Computed values

[HISS+SOC] Na2CsH2F [#71], (010) facet, 4.6 Å film: ionization energy = 5.1 eV
[PBEsol] CsK2CdF5 [Immm], (100) surface, 8.7 Å film: ionization energy = 5.8 eV
[sX-LDA] Sb2S3, neutral S vacancy (V_S) (site 2 of 3) in a sheet, 30-atom cell: ionization energy = 5.1 eV
[WC] InSbTe2 [#160], (11-20) facet, 6.4 Å film: ionization energy = 4.3 eV
[PBEsol] MgK2GeSe4, (100) slab, about 12 Å thick (on the ordered crystal's own axes), with S for the outermost Se: ionization energy = 5.7 eV
[MS-PBEl] HgCdMgS3 [#44], (010) facet, 6.2 Å film: ionization energy = 5.7 eV
[PBEsol+D3(BJ)] Mg2C3 [#58], (100) facet, 10.5 Å film: ionization energy = 4.8 eV
[r²SCAN] Ga3P2As [Cc], (010) surface, 11.7 Å film: ionization energy = 5.4 eV